Simulation summary

r²SCAN run on ZrTi3Co2Si2 [Pm] finished: mean distance between the silicon site and the 9 closest atoms = 2.589 Å